Task: estimate the rev-vdW-DF2//r²SCAN+rVV10 result for the reaction HfCp(NMe2)3 → Hf(C5H5)(NMe2)2* + NMe2* (HfCp(NMe2)3 = (cyclopentadienyl)tris(dimethylamido)hafnium) at a full inhibitor layer of 1-octanethiol (bound by OctSH → C8H17S* + ½ H2; 5.7 per nm²), less one molecule per cell, on bare (0001) face of ruthenium (surface cell area 1.57 nm²) (remark: not checked against measurements; from a constrained structure, not a true saddle; the inhibitors move aside, over an unknown barrier; the reference layer relaxed to a lower form).
Answer: transition-state energy (relative to the separated reactants) 5.55 eV, activation barrier (from the adsorbed state) 6.08 eV and shift of the transition-state energy by the inhibitor (inhibited less uninhibited surface, each at its best site) 7.32 eV

Q: What does optB88-vdW//r²SCAN+rVV10 give for the reaction O-H* + Hf(NMe2)4 → O-Hf(NMe2)3* + HNMe2 (Hf(NMe2)4 = tetrakis(dimethylamido)hafnium) at a full inhibitor layer of (dimethylamino)trimethylsilane (bound by SiMe3(NMe2) + H* → SiC3H9* + C2H7N; 3.1 per nm²) on hydroxylated monoclinic HfO2(-111), with 2.3 terminal OH and 2.3 bridging OH per nm² (1.31 nm² cell) (remark: not checked against measurements; from a constrained structure, not a true saddle)?
A: The transition-state energy (relative to the separated reactants) is 3.86 eV, the activation barrier (from the adsorbed state) is 4.76 eV and the shift of the transition-state energy by the inhibitor (inhibited less uninhibited surface, each at its best site) is 6.35 eV.